First-principles data

With PBEsol, we obtain for BeZnSeTe (Pmm2) (+1.2% [001] uniaxial strain) a calculated E_g of 1.38 eV.